Computed values

| Crystal | Space group | Case | Functional | Remark | Incompressibility [GPa] | expt. |
|---|---|---|---|---|---|---|
| HgZnS2 | P63mc | - | r²SCAN | - | 66 | - |
| HfNbSiGe | P21/m | - | PET-OMat-S (machine-learned potential) | - | 148 | - |
| MgZrTe2 | P63/mmc | - | GGA-PBEsol | - | 69 | - |
| ZrFeRhGa | F-43m | - | MACE-MPA-0 (machine-learned potential) | - | 162 | - |
| Mg2AlBiO6 | R3 | - | MACE-MPA-0 (machine-learned potential) | - | 163 | - |
| Ag2AlSbSe4 | Cmme | - | PET-MAD-S 1.6 (machine-learned potential) | - | 64 | - |
| Hf5C4O | Immm | - | MACE-MPA-0 (machine-learned potential) | - | 260 | - |
| Rb2AuCuTe2 | C2/m | - | PET-OMat-S+D3(BJ) (machine-learned potential) | - | 15 | - |
| KCd2Hg2P3 | R-3m | - | PET-MAD-S 1.6 (machine-learned potential) | - | 44 | - |
| Ag2AuCu5 | Amm2 | - | PET-OMat-S (machine-learned potential) | - | 124 | - |
| TiAu8 | I4/mmm | - | EAM (force field) | - | 156 | - |
| Na6H4ClF | C2/m | - | PET-MAD-S 1.6 (machine-learned potential) | - | 23 | - |
| La2Cr2CSi2 | I4/mmm | - | LDA | - | 68 | - |
| Ag2CdSnSe2Te2 | C2 | - | GGA-PBEsol | - | 48 | - |
| Ca2MgGeN | P4/mmm | - | GGA-PBEsol | - | 66 | - |
| Ni8CuAg | P4/m | - | MACE-MPA-0 (machine-learned potential) | - | 174 | - |
| Mn2Fe3Co3 | R-3m | - | MEAM (force field) | - | 177 | - |
| BaLa5S8 | I-4 | - | PET-OMat-S (machine-learned potential) | - | 65 | - |
| Ga2ZrO5 | Cmcm | - | SevenNet-l3i5 (machine-learned potential) | - | 135 | - |
| Te | Pm-3m | - | HSE06 | - | 59 | Te (P3121): bulk modulus = 23 GPa (measurement temperature between 1 and 300 K) |
| Ga2TaBiO8 | Cmmm | at p = 6 GPa | r²SCAN | - | 235 | - |
| CaB2O3F2 | P31m | - | GGA-PBEsol | - | 79 | - |
| Hf3Zr2CrN6 | P2/m | - | PET-OMat-S (machine-learned potential) | - | 247 | - |
| Ni2Cu3 | Immm | - | r²SCAN | - | 183 | - |
| Ga5ScN6 | Pmm2 | - | PET-OMat-S (machine-learned potential) | - | 157 | - |
| YSc2Ga2N5 | R3m | - | PET-OMAD-S (machine-learned potential) | - | 194 | - |
| RbKS | Pnma | - | PET-OMat-S+D3(BJ) (machine-learned potential) | - | 20 | - |
| Ti4CdSiC2 | P-6m2 | - | PET-OMAD-S (machine-learned potential) | - | 132 | - |
| CdPbAs2 | I-42d | - | PET-MAD-S 1.6 (machine-learned potential) | - | 50 | - |
| CaNi2Al | P4/mmm | - | SevenNet-l3i5 (machine-learned potential) | - | 88 | - |
| MnAu3 | I4/mmm | - | r²SCAN | not the ground state | 139 | - |
| Zr4InCdC2 | P-6m2 | - | PET-MAD-S 1.6 (machine-learned potential) | - | 104 | - |